Computed values

r²SCAN predicts that Li4O(O2) in C2/m has a density of 2.15 g/cm^3, an E_hull (compound itself excluded from the hull) of 62 meV atom⁻¹ and an atomization energy per atom of 3.78 eV per atom.

r2SCAN+rVV10 gives SrAuAs in P63/mmc a density of 8.18 g/cm^3, an E_hull (compound itself excluded from the hull) of -122 meV atom⁻¹, an atomization energy per atom of 3.99 eV per atom and an electronic density of states at the Fermi level N(E_F) of 0.03 per eV per atom.

r²SCAN predicts that Ti3N2 in R-3c has a density of 5.12 g/cm^3, an E_hull (compound itself excluded from the hull) of 55 meV atom⁻¹, an atomization energy per atom of 6.35 eV per atom and an electronic density of states at the Fermi level N(E_F) of 0.39 per eV per atom.

r²SCAN gives AuReN2 in P63/mmc a density of 14.55 g/cm^3, an atomization energy per atom of 5.18 eV per atom and an electronic density of states at the Fermi level N(E_F) of 0.138 per eV per atom.

r²SCAN predicts that Cu4TaO4 in P2/c has a density of 7.17 g/cm^3, an E_hull (compound itself excluded from the hull) of 89 meV atom⁻¹, an atomization energy per atom of 5.25 eV per atom and an electronic density of states at the Fermi level N(E_F) of 0.08 per eV per atom.

r²SCAN predicts that Al2V3S6 in P-31c has a density of 3.62 g/cm^3, an E_hull (compound itself excluded from the hull) of 86 meV atom⁻¹ and an atomization energy per atom of 4.74 eV per atom.

r²SCAN gives Ba5Sc2Ru2O13 in Cmcm a density of 6.29 g/cm^3, an E_hull (compound itself excluded from the hull) of -15 meV atom⁻¹ and an atomization energy per atom of 5.86 eV per atom.

r²SCAN predicts that LaPt5Al2 in I4/mmm has a density of 14.58 g/cm^3, an E_hull (compound itself excluded from the hull) of 56 meV atom⁻¹, an atomization energy per atom of 5.99 eV per atom and an electronic density of states at the Fermi level N(E_F) of 0.27 per eV per atom.

r2SCAN+U gives In2Cr2O7 in C2/m a density of 5.14 g/cm^3 and an E_hull (compound itself excluded from the hull) of 84 meV atom⁻¹.

r²SCAN gives Mg2IrO4 in Imma a density of 6.56 g/cm^3 and an atomization energy per atom of 5.16 eV per atom.

r2SCAN+rVV10 predicts that Hf2SnO6 in P21/c has a density of 9.12 g/cm^3, an E_hull (compound itself excluded from the hull) of 46 meV atom⁻¹ and an atomization energy per atom of 6.95 eV per atom.

r2SCAN+rVV10 predicts that Mg2WSe5 in Pca21 has a density of 5.52 g/cm^3, an E_hull (compound itself excluded from the hull) of 101 meV atom⁻¹ and an atomization energy per atom of 4.07 eV per atom.

r2SCAN+rVV10 gives Ni2SiTe4 in R3m a density of 6.97 g/cm^3, an E_hull (compound itself excluded from the hull) of 74 meV atom⁻¹, an atomization energy per atom of 3.69 eV per atom and an electronic density of states at the Fermi level N(E_F) of 0.45 per eV per atom.

r2SCAN+U predicts that Ba2NiPdO5 in Cmmm has a density of 6.73 g/cm^3, an E_hull (compound itself excluded from the hull) of 162 meV atom⁻¹ and an electronic density of states at the Fermi level N(E_F) of 0.31 per eV per atom.

r²SCAN gives La3Ni in Cmcm a density of 6.32 g/cm^3, an atomization energy per atom of 4.24 eV per atom and an electronic density of states at the Fermi level N(E_F) of 0.775 per eV per atom.

GGA-PBEsol gives HfNbFe3Al in R3m a density of 9.43 g/cm^3, an E_hull (compound itself excluded from the hull) of 45 meV atom⁻¹ and an electronic density of states at the Fermi level N(E_F) of 0.67 per eV per atom.

r²SCAN predicts that TaCrC in P4/nmm (NSP calculation) has a density of 11.88 g/cm^3, an atomization energy per atom of 6.62 eV per atom and an electronic density of states at the Fermi level N(E_F) of 0.454 per eV per atom.

r2SCAN+rVV10 predicts that AgHg4SbSe3 in P-43m has a density of 8.22 g/cm^3, an E_hull (compound itself excluded from the hull) of 136 meV atom⁻¹, an atomization energy per atom of 1.93 eV per atom and an electronic density of states at the Fermi level N(E_F) of 0.08 per eV per atom.

r2SCAN+rVV10 gives Ge3As2Se3 in Cm a density of 4.66 g/cm^3, an E_hull (compound itself excluded from the hull) of 93 meV atom⁻¹ and an atomization energy per atom of 3.42 eV per atom.

r²SCAN gives AlSeF7 in P1 (NSP calculation) a density of 2.96 g/cm^3 and an atomization energy per atom of 4.04 eV per atom.

r²SCAN gives Co3ZnGa3 in Ia-3d a density of 8.35 g/cm^3, an E_hull (compound itself excluded from the hull) of 49 meV atom⁻¹, an atomization energy per atom of 3.57 eV per atom and an electronic density of states at the Fermi level N(E_F) of 0.59 per eV per atom.

r2SCAN+U predicts that NiSbO3 in R-3 has a density of 6.99 g/cm^3 and an E_hull (compound itself excluded from the hull) of 240 meV atom⁻¹.

r2SCAN+rVV10 gives ScCoNi3As4 in P3m1 a density of 7.01 g/cm^3, an E_hull (compound itself excluded from the hull) of 142 meV atom⁻¹, an atomization energy per atom of 4.46 eV per atom and an electronic density of states at the Fermi level N(E_F) of 0.53 per eV per atom.

r²SCAN gives Cu2ZrO4 in I41/a a density of 6.59 g/cm^3, an E_hull (compound itself excluded from the hull) of 42 meV atom⁻¹ and an atomization energy per atom of 5.55 eV per atom.

r2SCAN+U gives Fe3AsO6 in R3 a density of 4.15 g/cm^3.

r²SCAN gives MnPdGe2 in Pmc21 a density of 8.08 g/cm^3, an E_hull (compound itself excluded from the hull) of 39 meV atom⁻¹, an atomization energy per atom of 4.03 eV per atom and an electronic density of states at the Fermi level N(E_F) of 0.36 per eV per atom.

r²SCAN gives V3Ni2Si in Fd-3m a density of 6.64 g/cm^3, an E_hull (compound itself excluded from the hull) of 67 meV atom⁻¹, an atomization energy per atom of 5.02 eV per atom and an electronic density of states at the Fermi level N(E_F) of 0.61 per eV per atom.

r2SCAN+U gives Co2V2O7 in C2/c a density of 3.73 g/cm^3.

r2SCAN+rVV10 predicts that YbSiBr6 in P1 has a density of 3.96 g/cm^3, an E_hull (compound itself excluded from the hull) of 12 meV atom⁻¹, an atomization energy per atom of 3.39 eV per atom and an electronic density of states at the Fermi level N(E_F) of 0.62 per eV per atom.

r²SCAN gives MnAl2Sn in P42/mnm a density of 5.19 g/cm^3, an E_hull (compound itself excluded from the hull) of 257 meV atom⁻¹, an atomization energy per atom of 3.36 eV per atom and an electronic density of states at the Fermi level N(E_F) of 0.23 per eV per atom.

r²SCAN predicts that TiCu3Si3 in Pmn21 has a density of 5.70 g/cm^3, an E_hull (compound itself excluded from the hull) of 223 meV atom⁻¹, an atomization energy per atom of 4.39 eV per atom and an electronic density of states at the Fermi level N(E_F) of 0.33 per eV per atom.

r²SCAN predicts that Zr2TiO6 in P21/c has a density of 5.25 g/cm^3, an E_hull (compound itself excluded from the hull) of 23 meV atom⁻¹ and an atomization energy per atom of 7.26 eV per atom.